HSE gives substitutional Mn on the Hf site (Mn_{Hf}) in monoclinic HfO₂ (charge -1, spin 2, about C1 symmetry, nucleus: O with 2 Hf at 1.99 to 2.06 Å and 1 Mn at 2.15 Å, 2.15 Å from the atom with the most spin) an atomic p spin population ρp (PAW sphere) of 0.041 electrons.
HSE gives the Ga-N pair (Ga_{Si}–N_{O}) in quartz (SiO₂) (P3₂21, trigonal) (charge 0, spin 1, about C1 symmetry, nucleus: O with 2 Si at 1.59 to 1.63 Å, 2.7 Å from the atom with the most spin) an atomic p spin population ρp (PAW sphere) of 0.012 electrons.
HSE predicts that an oxygen–titanium divacancy (Vac_{O}–Vac_{Ti}) in rutile TiO₂ (charge -1, spin 1/2, about C1 symmetry, nucleus: O with 3 Ti at 1.89 to 2.07 Å, 2.84 Å from the atom with the most spin) (remark: this charge is never the stable one) has an atomic p spin population ρp (PAW sphere) of 0.018 electrons.
HSE predicts that substitutional Mg on the Al site (Mg_{Al}) in alpha-Al₂O₃ (R3̄c, rhombohedral) (charge +1, spin 1, about C1 symmetry, nucleus: O with 4 Al at 1.88 to 2.04 Å, 6.87 Å from the atom with the most spin) has an atomic p spin population ρp (PAW sphere) of 0.159 electrons.
HSE gives the P-H pair (P_{Si}–Hᵢ) in β-Si₃N₄ (charge +1, spin 1/2, about C1 symmetry, nucleus: N with 3 Si at 1.73 to 1.74 Å, 2.41 Å from the atom with the most spin) (remark: this charge is never the stable one) an atomic p spin population ρp (PAW sphere) of 0.032 electrons.
HSE gives substitutional Ni on the Ga site (Ni_{Ga}) in beta-Ga₂O₃ (charge 0, spin 1/2, on the Ga site with 6 O at a mean 2.00 Å, about C1 symmetry, nucleus: O with 3 Ga at 1.88 to 2.12 Å and 1 Ni at 1.97 Å, 1.97 Å from the atom with the most spin) an atomic p spin population ρp (PAW sphere) of -0.006 electrons.
HSE predicts that a B vacancy defect (Vac_{B}) in cubic BN (F4̄3m, cubic) (charge -2, spin 1/2, about C3v symmetry, nucleus: N with 3 B at 1.52 Å, with the most spin) has an atomic p spin population ρp (PAW sphere) of 0.482 electrons.
HSE gives the N-Si pair (N_{O}–Si_{In}) in bixbyite In₂O₃ (charge +3, spin 1/2, on the In site with 6 O at a mean 2.19 Å, about C1 symmetry, nucleus: O with 1 N at 1.36 Å and 2 In at 2.31 to 2.35 Å, 1.36 Å from the atom with the most spin) an atomic p spin population ρp (PAW sphere) of 0.155 electrons.
HSE gives P on O's site in wurtzite ZnO (P63mc) (charge 0, spin 1/2, about C1 symmetry, nucleus: O with 4 Zn at 1.96 to 1.98 Å, 3.3 Å from the atom with the most spin) an atomic p spin population ρp (PAW sphere) of 0.024 electrons.
HSE gives substitutional Cu on the Si site (Cu_{Si}) in sinoite (Si₂N₂O) (charge +1, spin 2, about C1 symmetry, nucleus: N with 2 Si at 1.76 Å and 1 Cu at 1.85 Å, 1.85 Å from the atom with the most spin) an atomic p spin population ρp (PAW sphere) of 0.561 electrons.
HSE predicts that a N vacancy defect (Vac_{N}) in AlN (charge -2, spin 1/2, about Cs symmetry, nucleus: N with 4 Al at 1.86 to 1.95 Å, 3.51 Å from the atom with the most spin, mean of 2 alike) has an atomic p spin population ρp (PAW sphere) of 0.030 electrons.
HSE gives an oxygen divacancy (Vac_{O}–Vac_{O}) in monoclinic ZrHfO₄ (Pc, monoclinic) (polar orthorhombic phase, Hf and Zr in alternate (001) planes, charge +1, spin 1/2, on the O site with 1 Hf and 2 Zr at a mean 2.11 Å and the O site with 2 Hf and 2 Zr at a mean 2.19 Å, about C1 symmetry, nucleus: O with 2 Hf at 2.06 to 2.11 Å and 1 Zr at 2.11 Å, 3.29 Å from the atom with the most spin) an atomic p spin population ρp (PAW sphere) of 0.016 electrons.